- underdense amorphous InGaZnO4 of density 5.53 g/cm³, Zn atom (bonded to 4 O at 1.95 to 2.02 Å), quenched sample no. 7, free of defects: r²SCAN with semicore states (remark: such values missed their lab check; a learned potential made the glass) quadrupole coupling C_Q of ⁶⁷Zn 28.9 MHz